Computed values

| formula | symmetry | system | functional | remark | heat of formation [eV atom⁻¹] | experiment |
|---|---|---|---|---|---|---|
| MnCo3Ga2 | Cmmm | - | DFT-PBEsol | - | -0.23 | - |
| CdI2-type SiS2 | No. 164 | - | DFT (LDA) | - | -0.74 | SiS2 (Ibam): formation enthalpy -250.6 kJ/mol, or -0.8658 eV/atom (298 K) |
| Ga2AlBP3Sb | P3m1 | 1 + 1 superlattice | DFT-r2SCAN | - | -0.14 | - |
| LaCd3 | No. 225 | - | DFT-r2SCAN | doubtful: it includes the strain energy of another functional's geometry | -0.36 | - |
| Ru2NiPt8Au | Pmm2 | 2 + 2 superlattice | PET-OMat-S (machine-learned potential) | - | 0.07 | - |
| LiLuPdSi | No. 216 | - | DFT-PBEsol | - | -0.73 | - |
| Sr2AlInSn3 | No. 8 | 1/1 SL | SevenNet-l3i5 (machine-learned potential) | - | -0.39 | - |
| Cr2Ga | No. 139 | - | rSCAN | doubtful: it includes the strain energy of another functional's geometry | 0.11 | - |
| MoCr5Al2 | No. 115 | - | MACE-MPA-0 (machine-learned potential) | - | -0.05 | - |
| Nb2Co3Si Laves phase | - | - | DFT-PBEsol | - | -0.53 | - |
| Ta4ReWMnCr | No. 6 | 2/2 SL | DFT-HSE06 | - | 0.05 | - |
| O1-NiO2 | No. 164 | - | r2SCAN+rVV10 | - | -0.93 | - |
| InBiTeSe | No. 166 | 2/2 SL | DFT-r2SCAN | - | -0.35 | - |
| HfTiNb4 | No. 38 | 1/1 SL | r2SCAN+SOC | doubtful: it includes the strain energy of another functional's geometry | 0.07 | - |
| Mg2TiVIr2Zn2 | No. 115 | 1/1 SL | DFT-r2SCAN | - | -0.42 | - |
| TaNbMo6 | P4/mmm | 2 + 2 superlattice | DFT-r2SCAN | - | -0.11 | - |